First-principles data

Si(111) capped by a monolayer of Cl, one on each topmost Si, etch step (*Si)SiCl3 → *SiCl + SiCl2(g) (SiCl2 leaving; once the site has reacted with 2 HCl), 1.15 nm² surface cell by r²SCAN+rVV10 (remark: includes the strain of a crowded layer) -> zero-point correction to the activation barrier -0.04 eV, zero-point correction to the reaction energy (to the separated products) -0.07 eV
α-cristobalite SiO2(101) slab terminated by 4.9 single Si–OH groups per nm² of surface, etch step (*O)3SiBr + HF(g) + H2O(g) → (*O)2SiBrF + *OH + H2O(g) (HF breaking the Si-O back bond, with H2O as the proton's relay), 1.63 nm² surface cell by r²SCAN+rVV10 -> zero-point correction to the activation barrier (from the adsorbed state) -0.02 eV, zero-point correction to the transition-state energy (relative to the separated reactants) 0.16 eV, zero-point correction to the co-adsorption energy of both molecules before reaction 0.18 eV, zero-point correction to the reaction energy (from the separated reactants to the separated products) 0.11 eV
Si0.5Ge0.5(100)-(2×1), with one H on each dimer atom, etch step (*GeH)(*Si)2SiH + HF(g) → (*GeH)(*Si)SiHF + *SiH (HF breaking the Si-Si back bond), at the Si that starts bonded to H at 1.49, Si at 2.35, Si at 2.36 and Ge at 2.46 Å, whose 2.36 Å bond breaks, 1.22 nm² cell by r²SCAN+rVV10 (remark: one random arrangement of the alloy) -> zero-point correction to the activation barrier (from the adsorbed state) -0.13 eV, zero-point correction to the transition-state energy (relative to the separated reactants) -0.09 eV, zero-point correction to the adsorption energy before reaction 0.04 eV, zero-point correction to the reaction energy (from the separated reactants to the product) 0.03 eV
Ge(100)-2×1 with the dangling bond of every dimer atom saturated by one H, etch step (*Ge)2(*GeH)GeH + H2O(g) → (*Ge)2GeH(OH) + *GeH2 (H2O breaking the Ge-Ge dimer bond), 1.28 nm² surface cell by r²SCAN+rVV10 -> zero-point correction to the activation barrier (from the adsorbed state) -0.02 eV, zero-point correction to the transition-state energy (relative to the separated reactants) 0.04 eV, zero-point correction to the adsorption energy before reaction 0.06 eV, zero-point correction to the reaction energy (from the separated reactants to the product) -0.02 eV